Simulation summary

NbRuMo2 in P4/mmm by DFT (LDA) → atomic volume 15 Å3/atom
CdMgPtSb in F-43m by DFT-PBEsol → atomic volume 19 Å3/atom
SrSnSO6 in P312 by PBEsol+D3(BJ) → atomic volume 13 Å3/atom
B2AsP in P-4m2 by DFT-PBEsol → atomic volume 13 Å3/atom
Ti2NbC2 in C2/c by PET-OMat-S (machine-learned potential) → atomic volume 13 Å3/atom
Tl2HfZrS4Cl2 in Pm by PET-OMat-S (machine-learned potential) → atomic volume 27 Å3/atom
TiSnO in P3m1 by r²SCAN+rVV10 → atomic volume 19 Å3/atom
CaAc2O4 in I4/mmm by DFT-r2SCAN → atomic volume 17 Å3/atom